Calculated properties

Formula; Space group; System; Functional; Remark; Result
alpha-Al2O3; -; Ru at the Al position, charge 0, spin 1/2, about C3 symmetry, nucleus: Al with 6 O at 1.84 to 2.02 Å, 2.67 Å from the atom with the most spin; PBEsol on HSE06 geometries; -; "²⁷Al nuclear quadrupole coupling constant (NQCC) 4.04 MHz; integrated spin magnetization in the atom's Voronoi volume 0.004 electrons"
wurtzite AlN; P63mc, No. 186; vacancy–Hf complex (V(Al)–Hf(Al)), charge -1, spin 1/2, about C1 symmetry, nucleus: Al with 4 N at 1.87 to 1.89 Å, 1.87 Å from the atom with the most spin; DD-PBE0 on HSE06 geometries; the sign means little, as η is near 1; ²⁷Al nuclear quadrupole coupling constant (NQCC) 3.25 MHz